DFT results

When water attack on a Si(OH)3-CH2SiH3 cluster representing SiC or SiCO with Si–C bond rupture in aqueous medium (3 further explicit waters, in pure water, an alternative to the lowest path found, dissociative path) is calculated with LC-ωPBE-D3(BJ)/SMD//B3LYP-D4 (remark: this method missed its lab check), the largest free energy barrier at 25 °C measured from the reactants or any preceding minimum is 199.9 kJ mol⁻¹.
When Ge–H bond scission by HF2⁻(aq) in the SiGe model cluster Ge(SiH3)(OH)2–H (3 further explicit waters, etchant at 1 mol/L, associative path) is calculated with r2SCAN-D4/SMD//B3LYP-D4 (remark: this method missed its lab check; ωB97M-V's barriers for Ge and SiGe are far above those from measured etch rates), the largest free energy barrier at 25 °C measured from the reactants or any preceding minimum is 86.2 kJ mol⁻¹ and the base-10 logarithm of the per-bond Eyring rate in s⁻¹ at 25 °C and an etchant concentration of 1 mol L⁻¹ is -2.3.
We ran r2SCAN-D4/SMD//B3LYP-D4 on the Si–Ge oxidation reaction between HO2⁻ and the Si(GeH3)F2–GeH3 molecular cluster model of SiGe in aqueous solution (3 further explicit waters, etchant at 1 mol/L, multistep oxidation) (remark: this method missed its lab check; another path, with a much lower barrier, may be taken instead; ωB97M-V's barriers for Ge and SiGe are far above those from measured etch rates) and found that its largest free energy barrier at 25 °C measured from the reactants or any preceding minimum is 22.9 kJ mol⁻¹ and its base-10 logarithm of the per-bond Eyring rate in s⁻¹ at 25 °C and an etchant concentration of 1 mol L⁻¹ is 8.8.
When the reaction of H3O⁺(aq) with the low-k SiOCH model cluster Si(OH)2F-CH3 that hydrolyzes the Si–C bond (3 further explicit waters, etchant at 1 mol/L, an alternative to the lowest path found, direct path with no adduct) is calculated with r2SCAN-D4/SMD//B3LYP-D4 (remark: this method missed its lab check; probably too high, as the hydronium must stay beside the bond), the largest free energy barrier at 25 °C measured from the reactants or any preceding minimum is 179.7 kJ mol⁻¹.
We ran LC-ωPBE-D3(BJ)/SMD//B3LYP-D4 on the aqueous cleavage of the Si-N bond of Si(NH2)2(OH)-NHSiH3 (a cluster model of silicon nitride) by HF with HCl (3 further explicit waters, etchant at 1 mol/L, its parts already together, an alternative to the lowest path found, associative path) (remark: this method missed its lab check; the vibrations don't confirm a saddle; ωB97M-V's Si-N barriers are far below those from measured etch rates) and found that its largest free energy barrier at 25 °C measured from the reactants or any preceding minimum is 42.3 kJ mol⁻¹.
When the In-O bond-breaking reaction in aqueous etching of In silicate by the F⁻ ion (cluster model In(OH)2(H2O)-OSi(OH)3) (3 further explicit waters, etchant at 1 mol/L, an alternative to the lowest path found, a path on which the metal first binds the new group) is calculated with PBE0-D3(BJ)/SMD//B3LYP-D4 (remark: this method missed its lab check; the metal has fewer neighbors than in many solids, so may react far more easily than its film; the metal may hold too few waters; ωB97M-V's barriers on metals are below measured ones; forms with a further bridge, which can be much lower, were left out), the largest free energy barrier at 25 °C measured from the reactants or any preceding minimum is 32.7 kJ mol⁻¹.
When H3O⁺-promoted acid hydrolysis of the Si–N bond at the SiF2-NH unit of the silicon nitride model ring SiF2NH(SiH2NH)2 in water (3 further explicit waters, etchant at 1 mol/L, an alternative to the lowest path found, associative path) is calculated with LC-ωPBE-D3(BJ)/SMD//B3LYP-D4 (remark: this method missed its lab check; rough, as a constrained structure stands in for a saddle; ωB97M-V's Si-N barriers are far below those from measured etch rates), the largest free energy barrier at 25 °C measured from the reactants or any preceding minimum is 60.3 kJ mol⁻¹.
When Si–N bond cleavage in Si(OSiH3)3-NHSiH3 (silicon oxynitride cluster model) via acid hydrolysis with H3O⁺ in water (3 further explicit waters, etchant at 1 mol/L, associative path) is calculated with LC-ωPBE-D3(BJ)/SMD//B3LYP-D4 (remark: this method missed its lab check; ωB97M-V's Si-N barriers are far below those from measured etch rates), the largest free energy barrier at 25 °C measured from the reactants or any preceding minimum is 54.5 kJ mol⁻¹ and the base-10 logarithm of the per-bond Eyring rate in s⁻¹ at 25 °C and an etchant concentration of 1 mol L⁻¹ is 3.2.
When the aqueous cleavage of the Sc-O bond of Sc(OH)2(H2O)-OSc(OH)2(H2O) (a cluster model of Sc2O3) by H3PO4 (3 further explicit waters, etchant at 1 mol/L, a path on which the metal first binds the new group) is calculated with ωB97M-V/SMD//B3LYP-D4 (remark: this method missed its lab check; the metal has fewer neighbors than in many solids, so may react far more easily than its film; the metal may hold too few waters; ωB97M-V's barriers on metals are below measured ones; forms with a further bridge, which can be much lower, were left out), the largest free energy barrier at 25 °C measured from the reactants or any preceding minimum is 57.2 kJ mol⁻¹ and the base-10 logarithm of the per-bond Eyring rate in s⁻¹ at 25 °C and an etchant concentration of 1 mol L⁻¹ is 2.8.
When the aqueous cleavage of the Si-Cl bond of Si(OSiH3)(OH)2-Cl (a cluster model of SiO2 with leftover Cl) by HF (3 further explicit waters, etchant at 1 mol/L, an alternative to the lowest path found, direct path with no adduct) is calculated with ωB97M-V/SMD//B3LYP-D4 (remark: this method missed its lab check), the largest free energy barrier at 25 °C measured from the reactants or any preceding minimum is 47.1 kJ mol⁻¹.
When the Si–N bond-breaking reaction between HF2⁻ and a cluster mimicking silicon nitride (Si(NH2)(OH)2-NH2) under aqueous conditions (3 further explicit waters, etchant at 1 mol/L, associative path) is calculated with ωB97M-V/SMD//B3LYP-D4 (remark: this method missed its lab check; ωB97M-V's Si-N barriers are far below those from measured etch rates), the largest free energy barrier at 25 °C measured from the reactants or any preceding minimum is 38.1 kJ mol⁻¹, the base-10 logarithm of the per-bond Eyring rate in s⁻¹ at 25 °C and an etchant concentration of 1 mol L⁻¹ is 6.1 and the log k2 (Eyring, per bond, k2 in M⁻¹ s⁻¹, 25 °C, infinite dilution) is 6.1.
We ran PBE0-D3(BJ)/SMD//B3LYP-D4 on the aqueous cleavage of the Ge-Si bond of Ge(OSiH3)3-SiH3 (a cluster model of SiGe under its native oxide) by F⁻ (3 further explicit waters, etchant at 1 mol/L, an alternative to the lowest path found, associative path) (remark: this method missed its lab check; rough, as a constrained structure stands in for a saddle; ωB97M-V's barriers for Ge and SiGe are far above those from measured etch rates) and found that its largest free energy barrier at 25 °C measured from the reactants or any preceding minimum is 169.5 kJ mol⁻¹.